First-principles data

formula	space group	case	functional	defect formation energy of hydrogen in the +1 charge state at the hydrogen donor transition level [eV]
magnesium gallate	Imma, orthorhombic	H in an interstitial position	derived from HSE06, and from the study of a defect (r²SCAN, against HSE06's band edges)	2.12